Within RPBE//rev-vdW-DF2, the reaction Si3H8* → SiH3SiH2* + SiH3* on Si-terminated tetragonal MoSi2(112) precovered with 2.4 (CH3)3CN per nm² (1.65 nm² cell) (remark: the barrier may be too high, as the path starts above the reactants' lowest state; the layer rearranges into a higher form than its reference, and a lower one may exist; only an estimate, as no saddle converged) is found to have a reverse reaction barrier with respect to separately adsorbed products of 1.80 eV and a transition-state level on the energy profile, with the gas-phase reactant as zero of 2.50 eV.